formula	space group	system	theory	remark	result
wurtzite ZnO with Mg on 50% of the cation sites	-	(0001) film at -3% biaxial strain, one quasi-random Zn24Mg24O48 cell, single domain	r²SCAN	not checked against measurements	33 component of the piezoelectric stress tensor e 1.04 C/m2; 31 component of the piezoelectric stress tensor e -0.74 C/m2; 15 component of the piezoelectric stress tensor e -0.60 C/m2; piezoelectric stress constant e31,f of a clamped thin film -1.19 C/m2
elementary step OOH* + * → OH* + O* on W(110)	-	-	harmonic transition-state theory on r2SCAN+rVV10//rev-vdW-DF2	the same calculation in rev-vdW-DF2 missed its lab check on barriers; the saddle is mainly another motion than the bond's breaking	log10 of the forward rate coefficient in s⁻¹ at 200 °C 12.2; log10 of the forward rate coefficient in s⁻¹ at 300 °C 12.2; log10 of the forward rate coefficient in s⁻¹ at 400 °C 12.2; base-10 logarithm of the per-site reverse rate constant in s⁻¹ at 300 °C and unit coverages -38.5
amorphous HfO₂ film surface with an areal OH density of 6.7/nm²	-	reaction O-H* + HfI4 → O-HfI3* + HI at a full inhibitor layer of ethanol (bound by EtOH + OH* → C2H5O* + H2O; 5.9 per nm²), 1.19 nm² cell	HSE06-D3(BJ)//r2SCAN+rVV10	not checked against measurements; one patch of a glass that a learned potential made	energy change of reaction from isolated reactants to adsorbed products -0.48 eV
Hf-substituted In₂O₃ (Ia-3, 6.25% of the In sublattice, dopant concentration 1.9×10²¹ cm⁻³)	-	periodic array of neutral dopants, site beside 6 O, at the undoped r2SCAN lattice, site symmetry 2, no spin-orbit coupling	LAK on r2SCAN geometries	not checked against measurements; another form is close in energy, and other methods may prefer it	Ev(doped) − Ev(undoped) for the lowest sublevel of the split edge -0.146 eV; spectral weight w of the lowest-lying state split from the VB edge 35 %; ΔE on doping of the 2nd-lowest split VBM level -0.062 eV; SW of the 2nd-lowest VBM sublevel 54 %
bare Ir(111) slab	-	C atom (bonded to H and 2 C, and to Ir of the surface) of intact adsorbed hexafluoroacetylacetone (enol), coverage 0.98 per nm²	r2SCAN ΔSCF on r2SCAN+rVV10 geometries	its lab check passed, but had no case like this	C 1s core-electron binding energy (CEBE) from EF on a scale anchored to one measured line 284.35 eV
Ti₂N (dititanium nitride)	P4₂/mnm, No. 136	lithium diffusion by exchange with a vacancy, on Ti's site, paired with a vacancy of Ti	PBEsol on r2SCAN geometries	not checked against measurements	binding energy of the solute–vacancy pair (positive values mean binding) 0.26 eV
hydroxylated m-ZrO₂(1̄11) with 4.5 bridging OH/nm²	-	tetrakis(dimethylamido)hafnium adsorbed on a full inhibitor layer of (dimethylamino)trimethylsilane (bound by SiMe3(NMe2) + H* → SiC3H9* + C2H7N; 3.0 per nm²), less one molecule per cell,, 1.33 nm² cell	r2SCAN+rVV10	-	closest approach of the molecule's Hf to any surface O atom 2.37 Å; z-position of the precursor Hf relative to the top heavy atom of the undisturbed layer -0.1 Å; q_Bader of the adsorbed molecule 0.02 e
thermal ALD of ruthenium films on Ru(0001) from the amidinate precursor Ru(Me-amd)2(CO)₂ with H₂O as the second reactant	-	doses: 10 Pa for 2 s then 100 Pa for 10 s, with 5 s purges, Me-amd: N,N'-dimethylacetamidinate	a mean-field microkinetic model on rev-vdW-DF2 (worse than guessing on published processes)	this model missed its lab check; the model has no sink for the precursor's carbon, so any that stays limits growth; no growth of Ru, with solid C favoured; that may be false, as this functional puts deposition too far uphill	net growth per cycle (GPC) of Ru at 100 °C 0.00 atoms/nm²; net growth per cycle (GPC) of Ru at 200 °C 0.076 atoms/nm²
gaseous ZnCl(dmae)	-	dmae: 2-dimethylaminoethoxo	PBE0-D3(BJ)	-	dipole moment 5.52 D; highest occupied molecular orbital (HOMO) energy -7.10 eV; computed frontier orbital energy gap 6.56 eV; zero-point energy (ZPE) 383.9 kJ mol⁻¹; standard entropy S° at 298 K 418 J/(mol K); harmonic frequency of the strongest IR band 1144 cm^-1
bare Cu(111) slab	-	Cl atom (bonded to 3 Cu of the surface) of reacted ClF (split into F (on Cu) and Cl (on Cu)), coverage 1.14 per nm²	r2SCAN ΔSCF on r2SCAN+rVV10 geometries	its lab check passed, but had no case like this; other products may be lower	Cl 2p3/2 core-electron binding energy (CEBE) from EF on a scale anchored to one measured line 198.30 eV
bare (0001)-oriented β-Si₃N₄ surface	-	Hf atom (in C9H24HfN3; bonded to 3 N, H and 2 C, and to N of the surface) of the adsorbed product of the step Hf(NEtMe)4 → Hf(NEtMe)3* + NEtMe*, coverage 0.67 per nm²	HSE06 ΔSCF on r2SCAN+rVV10 geometries	not checked against measurements; the surface is metastable, as it has a lower form; the product may have lower forms; less sure, as electrons probably drifted into a level that the hole pulls down; less sure for a transition metal in a compound	ΔEB(Hf 4f7/2) relative to Hf with 4 N nearest neighbors in gas-phase Hf(NEtMe)4 2.66 eV
amorphous SiO₂ film surface with an areal OH density of 4.1/nm²	-	reaction O-H* + HfCl4 → O-HfCl3* + HCl at a full inhibitor layer of (3-aminopropyl)triethoxysilane (bound by APTES + H* → SiC7H18NO2* + C2H6O; 1.4 per nm²), less one molecule per cell,, 1.45 nm² cell	ωB97M-V//r2SCAN+rVV10	not checked against measurements; one patch of a glass that a learned potential made; the slab has a lower form	apparent activation energy relative to the separated reactants -1.07 eV; activation barrier from the adsorbed state 0.88 eV; change in transition-state energy on inhibition, inhibited minus uninhibited, most favourable site on each surface -0.35 eV; energy change of reaction from isolated reactants to adsorbed products -1.17 eV; ΔE_rxn (separated reactants → separated products) -1.05 eV